First-principles data

Within r2SCAN, CaZnGe (#62) is found to have a product of resistivity and electron mean free path along the least favourable axis of 110 ×10⁻¹⁶ Ω m².
MgNi9Al2 (#123) was studied in r2SCAN, where its magnetic moment per atom equals 0.3 μ_B/atom.
Within r2SCAN, Mg2Rh5PdB2 (#127) is found to have a spectral extent of optical hyperbolicity of 0.00 eV and a mean interband ε″ (800–2500 nm) of 36.
Sr2NiHfO6 (#225) was studied in r2SCAN+U, where its conduction-band effective mass equals 0.55 m0.